| crystal | symmetry | system | method | remark | result |
|---|---|---|---|---|---|
| NiSr$_2$BaO$_4$ | No. 15 | at p = 2.5 GPa | MACE-MPA-0+D3(BJ) (machine-learned potential) | - | volume 16.2 Å³/atom |
| AlGaCaSe$_2$S$_2$ | No. 4 | - | HSE06 | - | theoretical band gap 2.35 eV |
| CaLiP | No. 187 | - | PBEsol | doubtful: two programs disagree under PBEsol | mean lattice thermal conductivity at 300 K 3.183 W/(m K); lattice thermal conductivity across the c axis at 300 K 2.626 W/(m K); lattice thermal conductivity along the c axis at 300 K 4.298 W/(m K); mean lattice thermal conductivity at 300 K with a single isotope of each element 3.218 W/(m K) |
| GaRh$_2$V | No. 123 | - | PBEsol | - | lowest optical phonon at the zone centre (negative if imaginary) 116.0 cm⁻¹ |
| Al$_5$Ni | No. 140 | - | WC | - | density of states within about 0.4 eV of the Fermi level 0.283 states/eV per atom |
| Sn$_3$Si$_5$GeC$_3$ | No. 8 | +3% biaxial strain parallel to (001) | r²SCAN+D3(BJ)-ATM | - | volume 19.0 Å³/atom |
| PdB | No. 63 | - | HSE06 | without LO-TO splitting | highest zone-center phonon 870 cm-1 |
| VTa$_2$Si$_2$ | No. 127 | - | r2SCAN | - | resistivity at 300 K 52.1 μΩ cm |